Simulation summary

CH₃O adsorbed on the Mo(110) surface with 2.3 preadsorbed Cp ligands per nm², slab cell with a surface area of 1.75 nm²
functional: RPBE//rev-vdW-DF2
remark: the same calculation in rev-vdW-DF2 missed its lab check on clean surfaces; the clean surface's cell may differ in width
change in adsorption energy from the clean surface (positive if weaker): 0.38 eV

HCOOH on CH₂CHCH₂/Rh(111) at a precoverage of 3.0 CH₂CHCH₂/nm², slab cell with a surface area of 1.01 nm²
functional: rev-vdW-DF2
remark: this method missed its lab check on clean surfaces; an adsorbed state may be short-lived
change in adsorption energy from the clean surface (positive if weaker): 0.21 eV

Ru(acac)3 on Ru(0001) precovered with 13.2 × 10¹⁴ Al atoms/cm², 1.59 nm² cell, acac: acetylacetonate
functional: rev-vdW-DF2
remark: this method missed its lab check on clean surfaces; the search may have missed a lower arrangement of the layer; it binds differently on the clean surface
change in adsorption energy from the clean surface (positive if weaker): 2.53 eV

SiHI₂_ad on the mixed Ni–Si termination of NiSi(111) already covered by Si adatoms at an areal density of 2.6 nm⁻², slab cell with a surface area of 1.16 nm²
functional: optB88-vdW//rev-vdW-DF2
remark: the same calculation in rev-vdW-DF2 missed its lab check on clean surfaces; an adsorbed state may be short-lived
change in adsorption energy from the clean surface (positive if weaker): 0.37 eV

atomic H adsorbed on Ir(111) precovered with 1.2 (MeCp) per nm², 1.61 nm² cell
functional: optB88-vdW//rev-vdW-DF2
remark: the same calculation in rev-vdW-DF2 missed its lab check on clean surfaces; the clean surface's cell may differ in width
change in adsorption energy from the clean surface (positive if weaker): 0.08 eV

CO₂ adsorbed on the CO-precovered (8.5 nm⁻²), Al/Ni-terminated NiAl(110) surface, slab cell with a surface area of 0.94 nm²
functional: rev-vdW-DF2
remark: this method missed its lab check on clean surfaces; it binds differently on the clean surface
change in adsorption energy from the clean surface (positive if weaker): 0.51 eV

atomic Si adsorbed on Si-terminated C54-TiSi2(111) precovered with 8.8 Si per nm², slab cell with a surface area of 1.36 nm²
functional: rev-vdW-DF2
remark: this method missed its lab check on clean surfaces; the surface itself rearranges
change in adsorption energy from the clean surface (positive if weaker): 0.33 eV